Calculated properties

Crystal & Symmetry & Case & Method & Calculated band gap [eV] \\
\hline
K4IClBr2 & I-4, tetragonal & +2.25% biaxial strain in the (001) plane, other dimensions held & evGW0@r²SCAN & 7.13 \\